Computed values

[RPBE//r²SCAN+rVV10] 5-coordinated surface site of ScF3 (100), reaction Sc* + F* + NH3(g) → Sc(NH2)* + HF(g) at a top Sc atom (originally bonded to 5 F), 1.62 nm² cell (remark: not checked against measurements; includes a rearrangement of the surface): energy of reaction for ligand uptake = 1.21 eV
[detailed balance with unit sticking on RPBE//rev-vdW-DF2] CH3 on the Mo/Si-terminated (110) surface of tetragonal MoSi2 (remark: the same calculation in rev-vdW-DF2 missed its lab check on binding energies): log10 k_des(200 °C) in s⁻¹ = 2.1, log10 k_des(300 °C) in s⁻¹ = 4.7, log10 k_des(400 °C) in s⁻¹ = 6.4
[DFT-r2SCAN] amorphous In-Ga-Zn oxide (In:Ga:Zn = 2:3:1), O atom (of a hydroxyl; neighbours Ga at 1.96 Å (which has 5 O), Ga at 2.09 Å (5 O), In at 2.19 Å (6 O); H at 0.989 Å; 0.99 Å from the defect) at interstitial H (charge +1; as a hydroxyl; nearest metals Ga at 2.6 Å, Ga at 2.6 Å, In at 2.7 Å, Zn at 2.8 Å and Ga at 2.8 Å) (remark: such values missed their lab check; a learned potential made the glass; includes a lasting rearrangement of the glass): ¹⁷O C_Q = -4.73 MHz, quadrupolar asymmetry parameter ηQ = 0.41
[rev-vdW-DF2] CHOH adsorbed on Mo(321) precovered with 1.2 PhEt per nm², 1.67 nm² cell, PhEt: ethylbenzene (remark: this method missed its lab check on clean surfaces): E_f [CH4(g)/H2O(g)/H2(g) reference] = 0.88 eV
[ωB97X-D3(BJ)] transition state for the gas-phase protolysis reaction W(NH2)3Cl2 + NH3 → W(NH2)4Cl + HCl, doublet path: interatomic distance R(H-Cl) of the incipient bond = 1.48 Å, forming-bond H-Cl Mayer BO = 0.64
[DFT-r2SCAN] interfacial diffusion of Mg at the Cu(111)/Ti(0001) coincidence interface, matched at 4:3 surface cells, rotated by 30°, Ti strained by -0.6% and -0.6% (remark: this method missed its lab check; an idealized interface): diffusion barrier of the Mg_CuV_Cu pair along [-101] = 1.11 eV, diffusion barrier of the Mg_CuV_Cu pair along [1-21] = 1.11 eV
[optB88-vdW//rev-vdW-DF2] reaction N2H4* → 2 NH2* on Ir(111) precovered with 1.9 hfac per nm², 1.61 nm² cell, hfac: hexafluoroacetylacetonate (remark: the same calculation in rev-vdW-DF2 missed its lab check on clean surfaces' barriers; the barrier may be too low, as DFT didn't follow the whole path; the clean surface's cell may differ in width): coverage-induced shift of the transition-state energy from its clean-surface value, both relative to the gas phase = -0.40 eV
[r²SCAN+rVV10] a shorted capacitor of wurtzite AlN (0001) between V(111) electrodes, 8 cation planes thick, bcc V strained to fit the film, abrupt single-domain model (remark: the same calculation in HSE06 missed its lab check; an electrode reconstructed): electron Schottky barrier height with polarization pointing away from the interface = 2.63 eV, Φn (P pointing toward the interface) = 2.39 eV, p-type SBH (polarization away from the interface) = 2.29 eV, EF − EV at the interface that the polarisation points towards = 2.53 eV
[DFT-r2SCAN] GaAs [No. 216], Si_As at the As core of the perfect 60° dislocation, Burgers vector 1/2⟨110⟩, line along ⟨110⟩, glide plane (111), core structure: glide set, with a 5/7 ring and a single period, one defect per 16.0 Å of line (remark: this method missed its lab check in Si; includes the potential of a charged line, which depends on the cell): dislocation binding energy with the Fermi level at the middle of the band gap, positive if attractive, defect charge -1 in the bulk and +1 at the dislocation core = 0.71 eV, binding energy to the dislocation in charge state -1 (positive = attractive) = 0.28 eV
[LAK on r²SCAN geometries] BP (F-43m) with Mg on 3.12% of the B sites (1.3×10²¹ cm⁻³), periodic array of neutral dopants, at the undoped r2SCAN lattice, no spin-orbit coupling (remark: not checked against measurements; its carriers are neither clearly free nor bound; the valence band edge is ill-defined): calculated mean in-gap impurity-band position ⟨EIB⟩ − E_VBM = 0.11 eV, calculated lower edge of the in-gap impurity band relative to the VBM = -0.06 eV, calculated highest energy of the in-gap dopant band relative to the VB edge = 0.37 eV, occupancy of the in-gap impurity band = 60 %, projection of the in-gap impurity band onto the Mg atom = 4 %, in-gap IB weight on the NN atoms of Mg = 30 %
[r²SCAN+rVV10//rev-vdW-DF2] reaction Ru(EtCp)(dmpd)* → Ru(dmpd)* + (EtCp)* on Ru(10-15) precovered with 1.2 dmpd per nm², 1.69 nm² cell, dmpd: 2,4-dimethylpentadienyl (remark: the same calculation in rev-vdW-DF2 missed its lab check on clean surfaces' barriers; the barrier may be far too high, as the path may not begin at the reactant's lowest pose): activation barrier relative to the adsorbed reactant = 0.72 eV, ETS relative to the gas-phase reactant = -1.97 eV
[r²SCAN+rVV10] otherwise hydrogen-covered silicon (111) face, gain peak (mostly the B-H stretch of BH3 bonded to Si; the higher in wavenumber of 2 such) in the infrared difference spectrum (after less before, reacting groups only, field normal to the surface, 20 cm-1 line width) of the step B2H6(g) → BH3* + BH3(g) (at two neighbouring top atoms (bare Si and bare Si)), 1.2 nm² cell (remark: not checked against measurements; the product may have lower forms): IR intensity increase ΔI per cell, as one line of the same peak height = 43 km/mol
[HSE06 on r²SCAN geometries] amorphous In-Ga-Zn-O (In:Ga:Zn = 1:3:6), Zn atom (neighbours O at 1.83 and 1.87 Å; nearest metal Ga at 2.62 Å; 2.04 Å from the defect) at an O vacancy holding one H (charge 0; as H on metal; the missing O was bonded to 2 Ga and 2 Zn; nearest metals Zn at 2.0 Å, Zn at 2.1 Å, Ga at 2.1 Å, Ga at 2.3 Å and Zn at 3.1 Å) (remark: a learned potential made the glass; this form is never the stable one in HSE06): atomic s spin population ρs in the PAW sphere = 0.042 electrons, p-orbital spin population in the atom's PAW sphere = 0.064 electrons, atomic d spin population ρd within the PAW radius = 0.023 electrons
[optB88-vdW on rev-vdW-DF2 geometries] clean rutile GeO2(110), ordered monolayer of the phosphonic acid C10H6F17O3P (R-PO(OH)2 → RPO3H* + H*, R = 1H,1H,2H,2H-perfluorodecyl, H* on a surface anion), 3.74 molecules per nm², 2 per cell (remark: this kind of calculation missed its lab check; sensitive to the slab's thickness; such changes were mostly too negative; a proton has passed between the heads, so the equation gives their average form): WF shift vs. uncoated substrate (flat-band vacuum-level step) = -0.68 eV
[ωB97M-V/SMD//B3LYP-D4] rupture of the B-O bond between B(OH)3 and OSiH3 in the monoanionic borosilicate glass cluster by HF in water, 3 further explicit waters, etchant at 1 mol/L, dissociative path (remark: this method missed its lab check; the change with temperature is unreliable): free energy of activation ΔG_act (80 °C, max. rise from reactants or any prior minimum) = 33.3 kJ/mol, log10(k_Eyring/s⁻¹) per bond at 80 °C with 1 mol/L etchant = 7.9
[RPBE on r²SCAN geometries] NbSi2 [No. 180], substitutional Hf impurity at the Si site (Hf_{Si}) (remark: not checked against measurements): dissolution energy of Hf with elemental bulk Hf and Si as reference states = 1.67 eV
[LAK on r²SCAN geometries] amorphous ternary oxide containing gallium and zinc in a mole ratio of 1 to 5, O atom (bonded to 1 Ga and 3 Zn; 4.00 Å from the defect) at interstitial H (charge -1; as H on metal; nearest metals Zn at 1.7 Å, Zn at 1.7 Å, Zn at 2.2 Å, Zn at 2.8 Å and Zn at 3.4 Å) (remark: such values missed their lab check; a learned potential made the glass; usually not the lowest form at this charge): ¹⁷O C_Q = 1.59 MHz
[HISS] O vacancy near the interface of SiO2 on the polar faces of GaN, 3.0 Å into the amorphous SiO2 from interface 1, the Ga face, (0001), of GaN against SiO2, total charge +1, reaction: Si-H-Si → Si-Si + H on a nearby anion (remark: one path at one site in one model; not checked against measurements): energy barrier from the initial state to the transition state = 2.51 eV
[r²SCAN on PBEsol geometries] Al3Y [No. 194], disorder due to antisite defects, long-range order parameter 0.00, where 1 is ordered and 0 random (remark: the lattice partly rebuilt itself on relaxing; a cell changed shape, which a film might not allow): N(EF) = 0.47 states/(eV atom), excess energy per atom over the defect-free crystal = 0.221 eV per atom
[r²SCAN+rVV10] unpassivated Ge(100) reconstructed into asymmetric dimers with p(2×2) periodicity, band of the torsion of CH3 bonded to N (4 modes per cell) at the reacting site after the step Hf(NEtMe)4 → Hf(NEtMe)3* + NEtMe*, 1.3 nm² cell (remark: the product may have lower forms): lowest harmonic frequency in the band = 304 cm-1, max. harmonic freq. in the band = 362 cm-1
[r²SCAN with half a core hole] amorphous In-Ga-Zn oxide (In:Ga:Zn = 2:1:1), mean spectrum of 8 random O atoms, defect-free, quenched sample 8, 1 eV broadening, energy scale calibrated to ZnO's measured peak (remark: such values missed their lab check; a learned potential made the glass): O K-edge absorption onset at a cross section of 0.25 Mb = 532.10 eV, O K-edge XAS intensity-weighted average energy (IWAE, 528–548 eV) = 538.74 eV, E_peak (O K-edge XAS, peak 1 of 2) = 534.7 eV, hν at the 2nd of 2 O K-edge absorption maxima = 538.0 eV
[HSE06 on r²SCAN geometries] amorphous Ga-Zn oxide (Ga:Zn = 1:2), Zn atom (bonded to 4 O; 3.61 Å from the defect) at an O vacancy holding two H (charge +2; as one H on metal and a hydroxyl; the missing O was bonded to 2 Ga and 1 Zn; nearest metals Ga at 1.9 Å, Ga at 1.9 Å, Ga at 2.9 Å, Zn at 3.0 Å and Zn at 3.3 Å) (remark: such values missed their lab check; a learned potential made the glass): ⁶⁷Zn quadrupole coupling C_Q (eQV_zz/h) = 19.3 MHz
[r²SCAN+rVV10] unsupported (110) slab of rutile TiO2 (space group P42/mnm) containing 6 cation layers, 2×1 cell, bare, doped with 1 La for Ti and 1 F for O per 38 Å² cell, dopants in the second cation layer (remark: this method missed its lab check): dopant segregation energy (mid-film reference, negative when segregation is favored) = -0.727 eV per La
[ωB97M-V//ωB97X-D3(BJ)] gaseous Mg(EtCp)(NH2), name: amido(ethylcyclopentadienyl)magnesium (remark: not checked against measurements): ionisation energy (vertical) = 8.20 eV, adiabatic ionization energy = 8.02 eV
[rev-vdW-DF2] AlHCl* on Al-terminated NiAl(100): q_ads (Bader) = -0.70 e, ΔΦ upon adsorption (1 adsorbate per 1.0 nm²) = 0.80 eV, maximum harmonic vibrational wavenumber of the adsorbate = 1476 cm-1
[HSE06-D3(BJ)//r²SCAN+rVV10] amorphous Al2O3 with 7.2 F per nm², etch step *AlF + *O + HF(g) + H2O(g) → *AlF-F + *O-H + H2O(g) (HF splitting its H-F bond over AlF and O, with H2O as the proton's relay), at a site with one Al that starts bonded to F at 1.78, O at 1.80, O at 1.88, O at 1.88 and O at 1.88 Å, 1.11 nm² cell (remark: one patch of a glass that a learned potential made; one site of one small amorphous model; the surface is metastable, as it has a lower form): calculated thin-slab bandgap (before the etch step, surface states included) = 5.53 eV, highest occupied level of the slab relative to the vacuum level before reaction = -9.28 eV, position of the slab's lowest empty level prior to reaction, with the vacuum level set to zero = -3.74 eV
[PBEsol on HSE06 geometries] α-GaN, substitutional Sn impurity at the Ga site paired with a substitutional Mn impurity at the Ga site (Sn_{Ga}–Mn_{Ga}), charge 0, spin 5/2, about C1 symmetry, nucleus: Mn with 4 N at 2.05 to 2.09 Å, part of the defect and with the most spin (remark: transition-metal guests' couplings missed their lab check; the orbital term is left out, and may be large): A_iso(⁵⁵Mn) = -83.7 MHz, uniaxial hyperfine parameter b of manganese-55 (defined by A∥ = a + 2b) = -0.45 MHz
[DFT-r2SCAN] amorphous In-Zn oxide (In:Zn = 1:5), O atom (bonded to 4 Zn; 3.44 Å from the defect) at interstitial H (charge -1; as a hydroxyl; nearest metals Zn at 2.4 Å, Zn at 2.5 Å, Zn at 2.7 Å, Zn at 2.8 Å and Zn at 2.8 Å) (remark: not checked against measurements; a learned potential made the glass; it may ionize in a larger cell; metals trap two of the electrons, and in HSE06 such forms are almost never as stable as charge +1; without the cell's charged background, about 0.2 eV higher per unit of positive charge; with the core hole its sign may differ): initial-state O 1s binding energy relative to the average for oxygen in the defect-free film = 0.06 eV, change in the atom's initial-state O 1s binding energy on introducing the defect = 0.02 eV
[rev-vdW-DF2//r²SCAN+rVV10] AlF3/α-AlF3(01-12) with one AlF3 unit added, reaction Al(CF3COO)2* + F* + CF3COOH(g) → Al(CF3COO)3* + HF(g) at the added Al atom (originally bonded to 5 F), 1.92 nm² cell (remark: not checked against measurements; a state may be metastable): energy of reaction for ligand uptake = 0.14 eV
[r²SCAN+rVV10] amorphous SiBCN with 8% H (modelled as Si28B24N54C8H10), reaction Si-C + CH3OH → Si-OCH3 + H-C of one molecule with one Si-C bond, at one 1.9 Å bond picked as typical, with the attacked Si bonded to 3 N and 1 C, and the leaving C to 2 B and 2 Si at angles of 99°, 107° and 119° to the bond (remark: not checked against measurements; the glass is a bond-switching model; other bonds change too; this glass's gap and easiest reactions may be those of defects): energy of the pre-reaction complex relative to the gas-phase molecule and the bare glass = -1.14 eV
[RPBE//r²SCAN+rVV10] 4H-SiC(11-20) with 7.5 I per nm² adsorbed onto the initially bare surface, 1.07 nm² cell (remark: r2SCAN+rVV10 missed its lab check on level shifts): vacuum level offset between the modified and unmodified surfaces (modified minus unmodified), referenced to the bulk-like region of the slab = -0.25 eV
[DFT-r2SCAN] Pt interstitial in a-Si3N4, charge +1, Fermi level at mid-gap, mean over cells' lowest sites (remark: not checked against measurements; a learned potential made the glass; the guest binds to a flaw of the glass in some cells): solution energy referenced to bulk Pt = 2.56 eV, solution energy relative to an isolated Pt atom = -3.11 eV